interstitial F near the interface of amorphous HfO2 on amorphous InGaZnO4, 5.0 Å into the amorphous InGaZnO4 from interface 2, bonded to 1 In + 1 Zn at charge -1, Fermi level at the VBM of amorphous InGaZnO4, against F2 molecules
functional: DFT (r2SCAN)
remark: one site in one model; not checked against measurements
defect formation energy in charge state -1: -0.99 eV

rutile SnO₂ (space group P4₂/mnm, no. 136), N-N pair (N_O–N_O), charge state +2, total spin 1, approximate point group C1
functional: r²SCAN on HSE06 geometries
total spin population on the N atoms: 1.60 electrons
total spin population on the O atoms: 0.26 electrons
total spin population on the Sn atoms: 0.14 electrons

clean GaSb(110) surface, reaction As(CH3)3(g) → As(CH3)2* + CH3* (dissociative adsorption; As(CH3)2 goes to the Sb atom and CH3 to the Ga atom) at two bonded surface atoms (bare Ga and bare Sb), 1.58 nm² supercell
functional: rev-vdW-DF2//r²SCAN+rVV10
remark: not checked against measurements
reactant adsorption energy (negative if bound): -0.87 eV
energy of reaction from isolated reactants to product, at the best site identified: -0.85 eV

O3≡Si• dangling bond near the SiO₂/Si₀.₇₅Ge₀.₂₅(001) interface, with the Si₀.₇₅Ge₀.₂₅ pseudomorphically strained to Si, 3.6 Å into the amorphous SiO2 from interface 2, total charge 0, reaction: Si• + H2S → Si-SH + H
functional: hybrid DFT (HSE06)
remark: one path at one site in one model; not checked against measurements
forward barrier height: 0.19 eV
reverse reaction barrier: 0.10 eV
energy of reaction (final minus initial state): 0.09 eV